DFT results

r²SCAN gives antiperovskite Ca₃NBi [Pm-3m, cubic] a lowest zone-centre optic mode frequency (negative when imaginary) of 103.1 1/cm. SevenNet-l3i5 (machine-learned potential) gives orthorhombic ScSn₂TaO₆ [Pmm2, orthorhombic] a lowest zone-centre optic mode frequency (negative when imaginary) of -130.8 1/cm. PET-OMAD-S (machine-learned potential) predicts that rhombohedral Al₄As₃Sb [R3m, rhombohedral] has a lowest zone-centre optic mode frequency (negative when imaginary) of 47.09 1/cm. GGA-PBEsol gives cubic TiSiO₄ (titanium orthosilicate) [F-43m, cubic] a lowest zone-centre optic mode frequency (negative when imaginary) of 18.80 1/cm and a one-third of the trace of the high-frequency dielectric tensor of 2.597.